Calculated properties

| crystal | symmetry | case | functional | result | expt. |
|---|---|---|---|---|---|
| ScAl3O6 | Cm | +2.4% biaxial strain in the (100) plane | r2SCAN meta-GGA | lattice constant a 11.92 Å; lattice constant b 3.089 Å; lattice constant c 5.893 Å; density 3.500 g/cm³; mean distance to the nearest neighbour 1.824 Å; shortest distance from Al to its first shell of neighbours 1.768 Å | - |
| GaP | F-43m | in the InP lattice | DFT (PBE) | bulk modulus 19 GPa | unstrained GaP (zincblende, F-43m): bulk modulus = 88.7 GPa |
| BiSbO3 | R-3 | - | HSE06@PBE | calculated band gap 3.27 eV | - |
| ScPb2NbO6 | Pmm2 | +1% uniaxial strain along [010] | r2SCAN meta-GGA | energy relative to the unstrained cell 0.679 meV/atom; uniaxial stress, positive in tension 1.696 GPa | - |